First-principles data

| formula | case | method | remark | result |
|---|---|---|---|---|
| amorphous SiO2 with 4.1 OH/nm² | reaction O-H* + Ru(EtCp)2 → O-Ru(EtCp)* + EtCpH (Ru(EtCp)2 = bis(ethylcyclopentadienyl)ruthenium) at a full inhibitor layer of trimethoxy(propyl)silane (bound by Si(nPr)(OMe)3 + H* → SiC5H13O2* + CH4O; 2.8 per nm²), less one molecule per cell,, A = 1.45 nm², P = 10 Pa | transition-state theory on ωB97M-V//r2SCAN+rVV10 | not checked against measurements; one patch of a glass that a learned potential made; the slab has a lower form; with estimated vibrations | lg(k_des/s⁻¹) for gaseous product desorption, T = 250 °C 9.7 |
| amorphous HfO2 with 6.7 OH/nm² | reaction O-H* + LaCp3 → O-La(C5H5)2* + CpH (LaCp3 = tris(cyclopentadienyl)lanthanum) at a full inhibitor layer of butanethiol (bound by BuSH + OH* → C4H9S* + H2O; 3.3 per nm²), less one molecule per cell,, A = 1.19 nm², P = 10 Pa | transition-state theory on r2SCAN+rVV10 | not checked against measurements; one patch of a glass that a learned potential made; with estimated vibrations | Arrhenius activation energy Ea with the adsorbed state as initial state, T = 250 °C 0.78 eV; log₁₀ of the Arrhenius prefactor for the surface reaction starting from the adsorbed state, in s⁻¹, at 250 °C 13.1; log10(k/s⁻¹) from the adsorbed state at 250 °C 5.6; common logarithm of the rate coefficient for the reverse process (per second) at 250 °C 9.5; Ea for desorption of the gaseous product (Arrhenius, 250 °C) 0.72 eV; lg(A/s⁻¹), desorption of the gaseous product, T = 250 °C 16.3 |
| bare W(110) | reaction MoO2(acac)2 → C10H13MoO6* + H* (by C-H scission; MoO2(acac)2 = bis(acetylacetonato)dioxomolybdenum) at a full inhibitor layer of butanethiol (bound by BuSH → C4H9S* + ½ H2; 6.1 per nm²), less one molecule per cell,, 1.48 nm² cell, gas at 10 Pa | transition-state theory on r2SCAN+rVV10 | not checked against measurements; an unconfirmed saddle; assumes that the H is carried off; the reference layer relaxed to a lower form; with estimated vibrations | common logarithm of the net per-site reaction rate in s⁻¹ at 150 °C, competition from other reactions ignored -12.0; common logarithm of the net per-site reaction rate in s⁻¹ at 250 °C, competition from other reactions ignored -10.8; common logarithm of the net per-site reaction rate in s⁻¹ at 350 °C, competition from other reactions ignored -10.0 |